DB_As + F (As back-bonded to 2 Ga and 1 In) near the Al2O3/In0.5Ga0.5As(110) interface (0.6 Å below interface 1 on the In0.5Ga0.5As side, top Al2O3/In0.5Ga0.5As(110) interface) was studied in HISS (remark: one site in one model; the defect moves or rebonds away from this site; the site was built around H, so may be tight; a lower structure may be missing; the passivant doesn't stay bonded at the defect; not checked against measurements), where its dissociation energy for release of a free F atom, defect charge q = 0 in both initial and final states equals 4.58 eV, its dissociation energy for release of a free F atom, defect charge q = -1 in both initial and final states equals 4.60 eV, its binding energy of F in the p-type limit (E_F at the In0.5Ga0.5As VBM, free-atom reference, positive if bound) equals 4.58 eV, its binding energy with respect to free atomic fluorine for a mid-gap Fermi level in In0.5Ga0.5As (positive means favourable) equals 4.91 eV and its F binding energy E_b (free-atom reference, positive if bound, E_F at the In0.5Ga0.5As CBM) equals 5.33 eV.